{"compound": "cubic Al3BAs4", "space_group": "#215", "method": "r2SCAN", "ΔH_mix relative to BAs (F-43m) and AlAs (F-43m) [meV atom⁻¹]": 144.4}
{"compound": "AlB3As4", "space_group": "P-43m", "method": "r2SCAN+rVV10", "remark": "doubtful: it includes the strain energy of another functional's geometry", "ΔH_mix relative to BAs (F-43m) and AlAs (F-43m) [meV atom⁻¹]": 223.2}